An ultrathin sheet of 4H(b)-tantalum(IV) selenide (2-layer stack) was studied in PBE+D3(BJ) (remark: doubtful), where its work function Φ equals 5.39 eV.
Within GGA-PBE, a (001) film of Sr2AuC (about 10 Å thick, with Hg for the outermost Au) is found to have a work function Φ of 2.81 eV.
When La (α, hexagonal, P63/mmc) is measured, the work function is 3.5 eV. Within GGA-PBEsol, hcp lanthanum metal(10-10) surface (film 15.9 angstroms in thickness) (remark: doubtful: the k-mesh, or the interpolation on it, may be too coarse) is found to have a work function Φ of 3.03 eV.
Within DFT-LDA, orthorhombic SrCu2O3(100) surface in Cmmm (film 9.8 angstroms in thickness) is found to have a work function Φ of 4.60 eV.
A (010) film of FeNiB2 (about 7 Å thick (on the ordered crystal's own axes), with Pd for the outermost Fe) was studied in GGA-PBE (remark: doubtful), where its work function Φ equals 4.69 eV.
tetragonal Bi2Pd(100) surface in I4/mmm (film 6.7 angstroms in thickness) was studied in RPBE, where its work function Φ equals 4.20 eV.
Within GGA-PBEsol, rhombohedral ZrWTi2C4(11-20) surface in R-3m (film 4.7 angstroms in thickness) is found to have a work function Φ of 3.98 eV.
Within r2SCAN meta-GGA, orthorhombic TaMoCo2(110) surface in Pmmm (film 6.5 angstroms in thickness) is found to have a work function Φ of 4.85 eV.